{"formula": "interstitial H near the interface of Si4O5N2 on Si(001)", "case": "2.4 Å into the Si from interface 1, bonded to 2 Si at charge +1, bonded to 1 Si at charge -1", "xc": "HSE06", "remark": "one site in one model; shallow levels aren't counted; its depth differs with its charge", "most stable defect charge state with the Fermi energy at the top of the silicon valence band [e]": 1, "defect charge state with the Fermi level at the Si conduction band edge [e]": -1}
{"formula": "near-interface Si dangling bond with three Si neighbours in La:HfO₂/SiO₂/Si(001)", "case": "in the silicon, 0.7 Å away from interface 1 with SiO₂, top (001) face", "xc": "HISS", "remark": "one site in one model; shallow levels aren't counted", "most stable defect charge state with the Fermi energy at the top of the silicon valence band [e]": 1, "defect charge state with the Fermi level at the Si conduction band edge [e]": -1}